First-principles data

low-density non-crystalline InGaZnO₄ (mass density 5.24 g/cm³), O vacancy (charge +1; the missing O was bonded to 2 In, 1 Ga and 1 Zn; nearest metals Ga at 1.8 Å, Zn at 2.3 Å, In at 2.4 Å, In at 3.1 Å and Ga at 3.7 Å) by LAK on r2SCAN geometries (remark: not checked against measurements; a learned potential made the glass; this form is never the stable one in HSE06) -> standard deviation of the whole ESR pattern from In, Ga and H hyperfine splittings 84.5 mT, standard deviation of the whole ESR pattern from In, Ga and H hyperfine splittings (without the nucleus that adds most) 24.1 mT, participation ratio of the spin (as a share of a cell of about 170 atoms) 0.038